[r2SCAN+U] trigonal MgMnTeO₆ [P312, No. 149]: rms displacement along one axis at 0 K (Mg) = 0.054 Å, rms displacement along one axis at 0 K (Mn) = 0.034 Å, rms displacement along one axis at 0 K (Te) = 0.028 Å, rms displacement along one axis at 0 K (O) = 0.051 Å
[r²SCAN] tetragonal Hf₂Al [I4/mcm, No. 140]: rms displacement along one axis at 0 K (Hf) = 0.032 Å, rms displacement along one axis at 0 K (Al) = 0.048 Å
[r²SCAN] orthorhombic GaSnO(BO₃) [Pnma, No. 62]: rms displacement along one axis at 0 K (Ga) = 0.037 Å, rms displacement along one axis at 0 K (Sn) = 0.036 Å, rms displacement along one axis at 0 K (B) = 0.051 Å, rms displacement along one axis at 0 K (O) = 0.054 Å
[r2SCAN+U] orthorhombic KFeCl₃ [Pnma, No. 62]: rms displacement along one axis at 0 K (K) = 0.067 Å, rms displacement along one axis at 0 K (Fe) = 0.051 Å, rms displacement along one axis at 0 K (Cl) = 0.060 Å